Simulation summary

At the scalar-relativistic CCSD(T) level, the isolated neutral H–Y diatomic system (pair energy minus the sum of the isolated-atom energies, lowest state found) (remark: not checked against measurements) shows an interaction energy at a separation of 0.25 Å of 516.1 eV, an interaction energy at a separation of 0.3 Å of 355.7 eV, an interaction energy at a separation of 0.35 Å of 257.9 eV, an interaction energy at a separation of 0.4 Å of 192.3 eV, an interaction energy at a separation of 0.45 Å of 145.1 eV and an interaction energy at a separation of 0.5 Å of 110.3 eV.
At the scalar-relativistic MP2 level, an isolated pair of neutral He and Ni atoms (lowest electronic state found, relative to the separate atoms) (remark: not checked against measurements) shows an interaction energy at a separation of 0.25 Å of 762.5 eV, an interaction energy at a separation of 0.3 Å of 490.3 eV, an interaction energy at a separation of 0.35 Å of 327.0 eV, an interaction energy at a separation of 0.4 Å of 225.6 eV, an interaction energy at a separation of 0.45 Å of 160.4 eV and an interaction energy at a separation of 0.5 Å of 117.1 eV.
According to scalar-relativistic CCSD(T), a neutral Pd atom interacting with a second neutral Pd atom in vacuum (pair energy minus the sum of the isolated-atom energies, lowest state found) (remark: not checked against measurements; less sure, as one determinant describes the pair poorly) has an interaction energy at a separation of 0.45 Å of 4103.1 eV.
At the scalar-relativistic CCSD(T) level, the isolated neutral He–Au diatomic system (pair energy minus the sum of the isolated-atom energies, lowest state found) (remark: not checked against measurements) shows an interaction energy at a separation of 2.4 Å of 0.165 eV, an interaction energy at a separation of 2.6 Å of 0.087 eV and an interaction energy at a separation of 2.8 Å of 0.041 eV.
At the scalar-relativistic PBE0 level, the isolated neutral Ir–Pt diatomic system (pair energy minus the sum of the isolated-atom energies, lowest state found) (remark: not checked against measurements; lacks spin-orbit coupling, which matters here) shows an interaction energy at a separation of 1.1 Å of 193.6 eV, an interaction energy at a separation of 1.2 Å of 118.9 eV, an interaction energy at a separation of 1.3 Å of 73.06 eV, an interaction energy at a separation of 1.4 Å of 44.46 eV, an interaction energy at a separation of 1.5 Å of 26.23 eV and an interaction energy at a separation of 1.6 Å of 14.58 eV.
At the scalar-relativistic Hartree-Fock level, an isolated pair of neutral Ir and Hg atoms (lowest electronic state found, relative to the separate atoms) (remark: not checked against measurements; lacks spin-orbit coupling, which matters here) shows an interaction energy at a separation of 2 Å of 5.838 eV, an interaction energy at a separation of 2.2 Å of 2.327 eV, an interaction energy at a separation of 2.4 Å of 0.863 eV and an interaction energy at a separation of 2.6 Å of 0.320 eV.
According to scalar-relativistic CCSD(T), the isolated neutral Co–Ba diatomic system (pair energy minus the sum of the isolated-atom energies, lowest state found) (remark: not checked against measurements; less sure, as one determinant describes the pair poorly) has an interaction energy at a separation of 2 Å of 0.589 eV.
According to scalar-relativistic CCSD(T), an isolated pair of neutral Mg and Sr atoms (lowest electronic state found, relative to the separate atoms) (remark: not checked against measurements; less sure, as one determinant describes the pair poorly) has an interaction energy at a separation of 1.2 Å of 51.04 eV, an interaction energy at a separation of 1.3 Å of 36.53 eV, an interaction energy at a separation of 1.4 Å of 26.37 eV, an interaction energy at a separation of 1.5 Å of 19.37 eV, an interaction energy at a separation of 1.6 Å of 14.58 eV and an interaction energy at a separation of 1.8 Å of 8.935 eV.
According to scalar-relativistic ωB97M-V, the isolated neutral Sc–Ba diatomic system (pair energy minus the sum of the isolated-atom energies, lowest state found) (remark: not checked against measurements) has an interaction energy at a separation of 2 Å of 4.717 eV, an interaction energy at a separation of 2.2 Å of 2.257 eV, an interaction energy at a separation of 2.4 Å of 1.246 eV and an interaction energy at a separation of 2.6 Å of 0.755 eV.
At the scalar-relativistic MP2 level, the isolated neutral N–Re diatomic system (pair energy minus the sum of the isolated-atom energies, lowest state found) (remark: not checked against measurements; lacks spin-orbit coupling, which matters here) shows an interaction energy at a separation of 0.8 Å of 133.1 eV, an interaction energy at a separation of 0.9 Å of 73.97 eV, an interaction energy at a separation of 1 Å of 39.89 eV, an interaction energy at a separation of 1.1 Å of 19.99 eV, an interaction energy at a separation of 1.2 Å of 7.987 eV and an interaction energy at a separation of 1.3 Å of 0.661 eV.
At the scalar-relativistic ωB97M-V level, the isolated neutral Ni–Bi diatomic system (pair energy minus the sum of the isolated-atom energies, lowest state found) (remark: not checked against measurements) shows an interaction energy at a separation of 0.8 Å of 505.0 eV and an interaction energy at a separation of 0.9 Å of 312.3 eV.
According to scalar-relativistic PBE0, the isolated neutral Zn–Te diatomic system (pair energy minus the sum of the isolated-atom energies, lowest state found) (remark: not checked against measurements) has an interaction energy at a separation of 1.3 Å of 41.43 eV, an interaction energy at a separation of 1.4 Å of 26.50 eV, an interaction energy at a separation of 1.5 Å of 16.79 eV, an interaction energy at a separation of 1.6 Å of 10.37 eV, an interaction energy at a separation of 1.8 Å of 3.297 eV and an interaction energy at a separation of 2 Å of 0.316 eV.
At the scalar-relativistic MP2 level, the isolated neutral Ge–Xe diatomic system (pair energy minus the sum of the isolated-atom energies, lowest state found) (remark: not checked against measurements) shows an interaction energy at a separation of 1.3 Å of 62.38 eV, an interaction energy at a separation of 1.4 Å of 43.33 eV, an interaction energy at a separation of 1.5 Å of 30.14 eV, an interaction energy at a separation of 1.6 Å of 20.95 eV, an interaction energy at a separation of 1.8 Å of 10.06 eV and an interaction energy at a separation of 2 Å of 4.739 eV.
According to scalar-relativistic ωB97M-V, the isolated neutral In–I diatomic system (pair energy minus the sum of the isolated-atom energies, lowest state found) (remark: not checked against measurements) has an interaction energy at a separation of 2.4 Å of -2.847 eV.
According to scalar-relativistic PBE0, the isolated neutral Ni–Sr diatomic system (pair energy minus the sum of the isolated-atom energies, lowest state found) (remark: not checked against measurements) has an interaction energy at a separation of 0.6 Å of 957.8 eV, an interaction energy at a separation of 0.7 Å of 538.5 eV, an interaction energy at a separation of 0.8 Å of 300.1 eV, an interaction energy at a separation of 0.9 Å of 173.9 eV, an interaction energy at a separation of 1 Å of 104.3 eV and an interaction energy at a separation of 1.1 Å of 63.68 eV.
At the scalar-relativistic LDA level, the isolated neutral I–Lu diatomic system (pair energy minus the sum of the isolated-atom energies, lowest state found) (remark: not checked against measurements) shows an interaction energy at a separation of 0.4 Å of 8197.4 eV, an interaction energy at a separation of 0.45 Å of 5631.5 eV, an interaction energy at a separation of 0.5 Å of 3993.2 eV, an interaction energy at a separation of 0.6 Å of 2161.9 eV, an interaction energy at a separation of 0.7 Å of 1230.6 eV and an interaction energy at a separation of 0.8 Å of 724.1 eV.
At the scalar-relativistic MP2 level, the isolated neutral Y–Tc diatomic system (pair energy minus the sum of the isolated-atom energies, lowest state found) (remark: not checked against measurements) shows an interaction energy at a separation of 1 Å of 183.5 eV, an interaction energy at a separation of 1.1 Å of 110.3 eV, an interaction energy at a separation of 1.2 Å of 65.76 eV and an interaction energy at a separation of 1.3 Å of 38.02 eV.
At the scalar-relativistic PBE0 level, the isolated neutral Se–Ir diatomic system (pair energy minus the sum of the isolated-atom energies, lowest state found) (remark: not checked against measurements; lacks spin-orbit coupling, which matters here) shows an interaction energy at a separation of 1.8 Å of -0.629 eV and an interaction energy at a separation of 2 Å of -3.403 eV.
According to scalar-relativistic CCSD(T), an isolated pair of neutral Zn atoms (lowest electronic state found, relative to the separate atoms) (remark: not checked against measurements) has an interaction energy at a separation of 2.4 Å of 0.435 eV, an interaction energy at a separation of 2.6 Å of 0.219 eV and an interaction energy at a separation of 2.8 Å of 0.107 eV.
At the scalar-relativistic Hartree-Fock level, the isolated neutral Na–Cl diatomic system (pair energy minus the sum of the isolated-atom energies, lowest state found) (remark: not checked against measurements) shows an interaction energy at a separation of 0.125 Å of 9588.8 eV, an interaction energy at a separation of 0.15 Å of 7059.2 eV, an interaction energy at a separation of 0.2 Å of 4139.4 eV, an interaction energy at a separation of 0.25 Å of 2601.6 eV, an interaction energy at a separation of 0.3 Å of 1737.7 eV and an interaction energy at a separation of 0.35 Å of 1226.4 eV.
At the scalar-relativistic PBE0 level, an isolated pair of neutral Ar and Br atoms (lowest electronic state found, relative to the separate atoms) (remark: not checked against measurements) shows an interaction energy at a separation of 0.2 Å of 11551.2 eV, an interaction energy at a separation of 0.25 Å of 7065.7 eV, an interaction energy at a separation of 0.3 Å of 4594.7 eV, an interaction energy at a separation of 0.35 Å of 3162.1 eV, an interaction energy at a separation of 0.4 Å of 2280.6 eV and an interaction energy at a separation of 0.45 Å of 1671.0 eV.
At the scalar-relativistic MP2 level, the isolated neutral Sc–Cu diatomic system (pair energy minus the sum of the isolated-atom energies, lowest state found) (remark: not checked against measurements) shows an interaction energy at a separation of 0.6 Å of 568.5 eV, an interaction energy at a separation of 0.7 Å of 315.4 eV, an interaction energy at a separation of 0.8 Å of 187.0 eV, an interaction energy at a separation of 0.9 Å of 115.5 eV, an interaction energy at a separation of 1.6 Å of 4.170 eV and an interaction energy at a separation of 1.8 Å of 1.158 eV.
At the scalar-relativistic MP2 level, an isolated pair of neutral Si and Se atoms (lowest electronic state found, relative to the separate atoms) (remark: not checked against measurements) shows an interaction energy at a separation of 1.1 Å of 53.16 eV, an interaction energy at a separation of 1.2 Å of 33.78 eV, an interaction energy at a separation of 1.3 Å of 20.07 eV, an interaction energy at a separation of 1.4 Å of 10.53 eV, an interaction energy at a separation of 1.5 Å of 4.070 eV and an interaction energy at a separation of 1.6 Å of -0.176 eV.
At the scalar-relativistic LDA level, the isolated neutral Au–Pb diatomic system (pair energy minus the sum of the isolated-atom energies, lowest state found) (remark: not checked against measurements; lacks spin-orbit coupling, which matters here) shows an interaction energy at a separation of 1.2 Å of 164.4 eV, an interaction energy at a separation of 1.3 Å of 106.8 eV, an interaction energy at a separation of 1.4 Å of 68.62 eV, an interaction energy at a separation of 1.5 Å of 43.45 eV, an interaction energy at a separation of 1.6 Å of 26.60 eV and an interaction energy at a separation of 1.8 Å of 8.362 eV.